DFT results

Calculations on neutral V_{P} (site 1 of 4) in ordered AlP0.75As0.25 [No. 38] (32-atom cell) with OFR2 yield a largest spin moment on one atom of 0.063 μB.
With HSEsol, we obtain for paramontroseite VO2 [Pnma] a largest spin moment on one atom of 0.882 μB.